Crystal & Space group & System & Theory & Remark & Average electron effective mass [m0] & experiment \\
\hline
zinc-blende gallium phosphide & No. 216 & - & PW91 & doubtful & 0.10 & electron mass = 0.25 m_e (n-type, cyclotron mass, B along [100], pulsed-field cyclotron resonance) \\
ordered In$_{0.25}$Ga$_{0.75}$N & No. 6 & - & GGA-PBE & - & 0.10 & - \\
zirconium hafnium oxide ZrHf$_2$O$_6$ & No. 21 & - & GGA-PBEsol & - & 0.63 & - \\
NaHZnSiO$_4$ & No. 19 & biaxially strained by +2.25% in the (100) plane, cell otherwise fixed & PBE+D3(BJ) & - & 0.44 & - \\
tantalum niobium vanadium oxide TaNb$_2$VO$_{10}$ & No. 6 & uniaxial strain ε = -0.75% along [100] & PBE+D3(BJ) & doubtful & 1.53 & - \\
lead tin hafnium oxide Pb$_2$SnHf$_3$O$_9$ & No. 164 & - & GGA-PBE & - & 0.28 & - \\
barium lead titanium oxide BaPbTi$_2$O$_6$ & No. 38 & external pressure of 3 GPa & GGA-PBEsol & - & 0.69 & - \\
Ruddlesden-Popper Sr$_2$ZrO$_4$ & No. 139 & biaxially strained by +1.6% in the (001) plane & GGA-PBE & doubtful & 0.56 & - \\
γ-copper(I) iodide & - & biaxially strained by -2.25% in the (111) plane, cell otherwise fixed & GFN1-xTB (tight binding) & - & 0.15 & unstrained CuI (F-43m): electron mass = 0.33 m_e (weighted average over directions) \\
Mg3ZnO4 & Pmmm & +3.38% shear strain between [001] and [100] & PBE+D3(BJ) & - & 0.29 & - \\
ordered In$_{0.25}$Ga$_{0.25}$Al$_{0.5}$Sb & No. 8 & - & DFT-LDA & - & 0.03 & - \\
lutetium tantalate & No. 65 & - & GGA-PBE & doubtful & 0.94 & - \\